{"formula": "In2GaP2Sb", "sg": "P3m1, trigonal", "case": "neutral Sb on the Ga site (SbGa) (next to 1 P and 3 Sb), 36 atoms per supercell, pure elements as reference", "xc": "PBE", "remark": "doubtful: it includes the strain energy of another functional's geometry", "defect formation energy [eV]": 2.38}
{"formula": "magnesium zinc oxide (MgZn2O3)", "sg": "P1, triclinic", "case": "neutral missing Zn atom (VZn) (site 1 of 4), 24 atoms per supercell, pure elements as reference", "xc": "PBE", "defect formation energy [eV]": 5.47}
{"formula": "AgBiAsI", "sg": "R3m", "case": "neutral As vacancy, 28-atom cell, from the pure elements", "xc": "r2SCAN", "defect formation energy [eV]": 1.07}
{"formula": "Ga2AsSb", "sg": "Pmm2, orthorhombic", "case": "neutral missing Ga atom (VGa) (next to 3 As and 1 Sb), 24 atoms per supercell, pure elements as reference", "xc": "PBE", "defect formation energy [eV]": 2.45}
{"formula": "Na2BiNbO6", "sg": "R3", "case": "neutral Na vacancy (site 1 of 2), 30-atom cell, from the pure elements", "xc": "LAK", "remark": "doubtful: it includes the strain energy of another functional's geometry", "defect formation energy [eV]": 5.23}
{"formula": "hexagonal GaN", "case": "neutral interstitial O (O_i), 36-atom supercell, Ga-rich conditions", "xc": "PBEsol", "defect formation energy [eV]": 1.71}
{"formula": "Na-Cu compound NaCu2", "sg": "Fd-3m, cubic", "case": "neutral missing Cu atom (VCu), 48-atom supercell, Cu-rich conditions", "xc": "LDA", "remark": "doubtful: it includes the strain energy of another functional's geometry", "defect formation energy [eV]": 1.04}
{"formula": "PtSeTe", "sg": "P3m1, trigonal", "case": "neutral Te on the Se site (TeSe), 27 atoms per supercell, pure elements as reference", "xc": "r2SCAN+D3(BJ)", "defect formation energy [eV]": 0.11}
{"formula": "SnGe4STe4", "sg": "P1", "case": "neutral Te vacancy (site 2 of 4), 30-atom cell, from the pure elements", "xc": "rVV10", "defect formation energy [eV]": 2.36}
{"formula": "AuCdSn2", "sg": "P-3m1", "case": "neutral Au-on-Cd antisite, 36-atom cell, from the pure elements", "xc": "PET-MAD-S 1.6 (machine-learned potential)", "defect formation energy [eV]": -0.05}
{"formula": "Al3AsSb2", "sg": "P-4m2", "case": "neutral Sb vacancy (site 3 of 3), 24-atom cell, from the pure elements", "xc": "PBE", "remark": "doubtful", "defect formation energy [eV]": 3.26}
{"formula": "TiTaC2", "sg": "R-3m", "case": "neutral N interstitial, 28-atom cell, from the pure elements", "xc": "MACE-MPA-0 (machine-learned potential)", "defect formation energy [eV]": 2.80}